K1 S2 Y1 in R3̄m, no. 166, uniaxial ε_[11̄00] = +3%, ε_⊥ = 0 by MACE-MPA-0 (machine-learned potential) => strain energy E_s 6.214 meV per atom, applied uniaxial stress (σ > 0 for tension) 2.471 GPa
Al1 Ga3 In1 Sb5 in R3m, no. 160, under biaxial strain of +2% in the (0001) plane, other dimensions fixed by PET-OMAD-S+D3(BJ) (machine-learned potential) => strain energy E_s 8.339 meV per atom, ⟨σ_∥⟩ (tension positive) 2.242 GPa
S7 Se1 Sn2 Ti2, freestanding sheet, uniaxially strained by +1.6% along a shortest lattice vector by LDA (remark: doubtful) => strain energy E_s 1.399 meV per atom
ordered Si₀.₃₇₅Ge₀.₆₂₅ in Cm, no. 8, (001) biaxial strain, ε = +0.5% by Tersoff (force field) => strain energy E_s 0.588 meV per atom, ⟨σ_∥⟩ (tension positive) 0.866 GPa